Within r2SCAN meta-GGA, Y$_2$Cu$_6$Al (P$\bar{3}$m1) is found to have an a of 5.427 Å and a lattice parameter c of 5.620 Å.